Calculated properties

Within GGA-PBE, InGa₄Sb₅ (R3m) is found to have a lattice constant a of 4.454 Å, a lattice constant c of 54.62 Å, a density of 5.321 g/cm³ and a mean distance to the nearest neighbour of 2.705 Å.

Within PET-OMat-S (machine-learned potential), TiNb₂MoCo₈ (P4̄m2) (+1% (100) biaxial strain) is found to have an energy relative to the unstrained cell of 2.933 meV/atom and a mean in-plane stress, positive in tension of 3.682 GPa.